Simulation summary

Q: What does ωB97X-D3(BJ) give for gaseous BH(OEt) (name: ethoxohydridoboron)?
A: The zero-point energy is 2.223 eV.

Q: What does HSE06-D3(BJ)//r2SCAN+rVV10 give for the reaction Ca(acac)* + F* → Ca vacancy + CaF(acac)(g) at a top Ca atom (originally bonded to 7 F) on CaF2(111) (1.52 nm² cell) (remark: not checked against measurements)?
A: The desorption energy of the etch product is 5.45 eV.

Q: What does r2SCAN+rVV10 give for P21/c monoclinic ZrO2 with cation-site Nb (3.12%) and anion-site N (1.56%) (zero stress, one Zr31NbO63N special quasirandom structure (SQS)) (remark: not checked against measurements)?
A: The shortest edge of the pseudocubic cell is 5.125 Å, the middle edge of the pseudocubic cell is 5.224 Å and the longest edge of the pseudocubic cell is 5.294 Å.

Task: estimate the harmonic transition-state theory on rev-vdW-DF2 result for SiCl(ads) + H(ads) → HCl(ads) + Si(ads) on Co/Si-terminated CoSi(100) (remark: this method missed its lab check on barriers).
Answer: log10 of the forward rate constant in s⁻¹ (200 °C, per site at unit coverages) 2.7, log10 of the forward rate constant in s⁻¹ (300 °C, per site at unit coverages) 4.5, log10 of the forward rate constant in s⁻¹ (400 °C, per site at unit coverages) 5.8 and log10 of the backward rate constant in s⁻¹ (300 °C, per site at unit coverages) 12.1

Task: estimate the ωB97M-V//ωB97X-D3(BJ) result for the gas-phase dissociative electron attachment e⁻ + Si(CF3)F → Si(CF3) + F⁻ (remark: not checked against measurements).
Answer: thermochemical threshold energy at 0 K 2.99 eV

Task: estimate the PBEsol on HSE06 geometries result for the vacancy–F complex (Vac_N–F_O) in sinoite (Si2N2O) (charge -1, spin 1/2, about C1 symmetry, nucleus: Si with 1 F at 1.68 Å, 2 N at 1.82 Å and 1 Si at 2.51 Å, with the most spin).
Answer: net spin on the atom (in its Voronoi cell) 0.279 electrons

Q: What does rev-vdW-DF2 give for Cp adsorbed on Rh(111) precovered with 7.9 CO per nm² (1.01 nm² cell)?
A: The shortest bond from adsorbate C to surface Rh is 2.13 Å and the longest C-C bond length within the adsorbate is 1.48 Å.

Q: What does transition-state theory with Eckart tunneling on r2SCAN-D4//ωB97X-D3(BJ) give for the gas-phase reaction HfCl4 + HOSiH2OSiH2OH → Hf(OSiH2OSiH2OH)Cl3 + HCl (second reactant: a molecular model of a pair of neighbouring silanols; surface modeled: silica) (remark: not checked against measurements; a proton relay through the neighboring OH wasn't searched, and can be far lower; another of the model's groups binds in the highest saddle, which may lie too low; overstated, as the saddle lies below the reactants)?
A: The log10 of the rate constant in cm³ molecule⁻¹ s⁻¹ (100 °C, high-pressure limit) is -9.6, the log10 of the rate constant in cm³ molecule⁻¹ s⁻¹ (200 °C, high-pressure limit) is -9.8, the log10 of the rate constant in cm³ molecule⁻¹ s⁻¹ (300 °C, high-pressure limit) is -10.6 and the log10 of the rate constant in cm³ molecule⁻¹ s⁻¹ (400 °C, high-pressure limit) is -11.4.